DFT results

Formula & Space group & System & Functional & Result \\
\hline
palladium & - & substitutional zinc, 1 out of 27 & DFT-PBEsol & cell length a 3.870 Å; ⟨dNN⟩ (dopant site, 12-fold coordination) 2.715 Å; relative change in mean atomic volume -0.365 % \\
LuGaO3 & C2/m & (001) surface, 11.9 Å film & DFT (r2SCAN) & VBM depth below vacuum 6.65 eV \\
strontium hydride & Fm-3m, cubic & (111)-oriented surface, t_film = 6.8 Å & DFT-PBE & VBM depth below vacuum 4.36 eV \\
AlZr2N3 & I4/mmm, tetragonal & (001)-oriented surface, t_film = 20.0 Å & DFT-PBEsol & calculated band gap 0.00 eV \\
HgCdPb6Se2Te6 & Imm2, orthorhombic & - & PET-OMat-S (machine-learned potential) & Hill-averaged shear modulus GH 12.33 GPa; E_Hill 31.37 GPa; ω_max(Γ) of the simulation cell 134.4 cm^-1; Pb3HgSeTe3–Pb3CdSeTe3 mixing energy (Amm2 endmembers as reference) 0.106 meV atom⁻¹; Poisson's ratio (Voigt–Reuss–Hill average) 0.273; aggregate compressional wave velocity VP 2.310 km/s \\
SnGe4SeTe4 & R3m, rhombohedral & (11-20)-oriented surface, t_film = 4.2 Å & TPSS & EA 3.88 eV \\
ordered Hf0.5Ti0.5O2 & Pc, monoclinic & (010)-oriented surface, t_film = 9.9 Å & DFT (r2SCAN) & EA 4.13 eV \\
cinnabar CdTe & P3121 & (10-10) surface, 17.0 Å film & DFT-PBEsol & average nearest-neighbor distance 2.766 Å; geometric slab thickness excluding atomic radii 16.36 Å; minimum nearest-neighbour distance 2.701 Å \\